Calculated properties

1. (100)-oriented CaCu2Al2 surface in I4/mmm, 8.3 Å film: HSE06 hybrid DFT vacuum work function 3.8 eV
2. Ga2SbAs in Cmmm: HSE06 hybrid DFT heat of formation -0.3 eV atom⁻¹
3. Mo3S3I in R-3, Se_I defect, 1 in 4: PET-MAD-S 1.6 (machine-learned potential) ΔE_sub 0.1 eV
4. (100)-oriented FeIr2Pt surface in I-4m2, 7.6 Å film: HSE06 hybrid DFT (remark: doubtful: it includes the strain energy of another functional's geometry) E_surf 2.6 J m-2
5. RbAgC2 in P4/mmm, (110) surface, 15.8 Å film: HISS calculated lowest direct band-gap energy E_dir 3.921 eV
6. (110)-oriented ZrIrNiAl surface in F-43m, 4.4 Å film: BEEF-vdW (remark: doubtful: it includes the strain energy of another functional's geometry) E_surf 1.7 J m-2
7. MoIrO6 in P4/mnc, Os_Ir defect, 1 in 4: MS-PBEl density of states N(E) averaged over approximately EF ± 0.4 eV 0.342 states/eV per atom
8. (010)-oriented Ba3Sc2Bi4 surface in C2/m, 9.9 Å film: HSE06 hybrid DFT electron affinity χ 3.0 eV
9. MgAg3ZnGa in P21/m: rMS-RPBEl calculated energy gap 0.0 eV
10. BaGaSbF in P4/nmm, V_F⁰ defect, 32-atom cell: HSE06 hybrid DFT density of states N(E) averaged over approximately EF ± 0.4 eV 0.225 states/eV per atom
11. Ti2Ni3PdSi2Ge2 in C2: DFT (PBEsol) volume 14 Å^3/atom
12. MgCdHg6S8 in P-42m, Cd_Hg⁰ defect (site 1 of 3), 32-atom cell: HSE06 hybrid DFT mean outward NN displacement Δr around the defect -0.014 Å, maximum displacement of a host atom from its unrelaxed position 0.014 Å